Calculated properties

GGA-PBEsol run on tetragonal MgIn2Se4 in #121, +0.8% equibiaxial strain in (110) finished: mean atomic volume = 28 Å^3/atom
DSH run on orthorhombic Mg3V2O8 in #64 finished: theoretical direct band gap = 6.821 eV [measured: optical gap = 3.85 eV (fundamental absorption boundary, optical absorption)]